TaNbN2 in Imm2, (100) surface, 5.9 Å film by PET-MAD-S 1.6 (machine-learned potential) => surface energy 3.3 J/m2
rhombohedral ordered InSe₀.₅S₀.₅ in No. 160, ultrathin sheet, number of layers: 3 by PBE0@PBE => theoretical band gap 2.1 eV
3R-MoS2 in R3m, sheet, 2 layers by PBE+D3(BJ) (remark: doubtful) => mean electron mass 0.78 m_e
Ti4Al2CN in P-3m1, Fe substituting for Al, 1 in 8 by MACE-MPA-0 (machine-learned potential) => substitution energy 1.7 eV
Fe₃Ni₂, (0001)-oriented film, ~8 Å thick ({111} of the parent cubic lattice) by PBE => work function 3.8 eV
Zr₂CSn MAX phase in No. 194 by MS2 => density of states within about 0.4 eV of the Fermi level 0.373 states/eV per atom
monoclinic ordered K₃AuSi₁.₅Ge₂.₅ in No. 6 by PET-MAD-S 1.6 (machine-learned potential) => energy of formation -0.3 eV/atom
monoclinic ordered Ga₀.₄Al₀.₆As₀.₆Sb₀.₄ in No. 8, silicon substitutional on aluminum (Si_Al) (site 2 of 3), substituted fraction x = 1/9 by PET-MAD-S 1.6 (machine-learned potential) => substitution energy 1.6 eV
yttrium nitride (YN), (001)-oriented film, t ≈ 7 Å, outermost Y atoms replaced with Gd by HSE03 => theoretical band gap 0.3 eV
orthorhombic titanium orthosilicate (TiSiO₄) in No. 65 by HSE06 => theoretical band gap 2.7 eV
rhombohedral ZnSiPAs in No. 160, (112̄0)-oriented surface, film 3.9 angstroms in thickness by SevenNet-l3i5 (machine-learned potential) => surface energy 0.5 J/m2
monoclinic ZnSnAsP in No. 9, neutral phosphorus antisite on the tin site (P_Sn), 32-atom supercell, referenced to the pure elements by PBEsol (remark: doubtful) => defect formation energy 1.3 eV
hexagonal tantalum nitride (TaN) in No. 194, (101̄0)-oriented surface, film 5.1 angstroms in thickness by PET-OMAD-S (machine-learned potential) => surface energy 2.0 J/m2
tetragonal ordered SrHf₀.₂₅Ti₀.₂₅Zr₀.₅O₃ in No. 83 by PBEsol (remark: doubtful: the cell and its end members may not have kept one structure) => energy of mixing from Sr2HfZrO6 and Sr2TiZrO6 in the P4/mcc structure 0.250 meV/atom
Al2CTe in R3m, (11-20) surface, 5.4 Å film by PET-OMat-S (machine-learned potential) => surface energy 0.6 J/m2
rhombohedral sodium yttrium fluoride (NaYF₄) in No. 166, (112̄0)-oriented surface, film 5.7 angstroms in thickness by LDA => surface energy 0.7 J/m2